First-principles data

Q: What does PW6B95-D3(BJ)//ωB97X-D3(BJ) give for the gas-phase protolysis MoH2(EtCp)2 + HCOOH → MoH2(EtCp)(HCOO) + EtCpH (EtCpH: 1-ethylcyclopentadiene) (remark: the same calculation in ωB97M-V missed its lab check on activation energies; the saddle lies below the separated products)?
A: The enthalpy of activation at 298 K (singlet pathway, from separated reactants) is 127.4 kJ mol⁻¹.